Computed values

Formula, Case, Theory, Remark, Result
interstitial H near the interface of amorphous SiO2 on amorphous InGaZnO4, "1.9 Å into the amorphous InGaZnO4 from interface 2, bonded to 1 O at charge +1, bonded to 1 Zn at charge -1", TASK, one site in one model; the glass itself may hold the carrier; the same calculation in HSE06 missed its lab check, transition level above valence band of amorphous InGaZnO4 (+1/-1) 2.47 eV
near-interface oxygen vacancy in a-Al2O3/a-InGaZnO4, 1.5 Å into the amorphous InGaZnO4 from interface 1, HSE06, one site in one model; one charge is only metastable; the glass itself may hold the carrier; a nearby site is lower; a lower state of another sort isn't counted; the carrier is trapped on other atoms nearby; a lower structure may be missing; this method missed its lab check, transition level above valence band of amorphous InGaZnO4 (+2/+1) 2.78 eV; transition level above valence band of amorphous InGaZnO4 (+2/0) 2.66 eV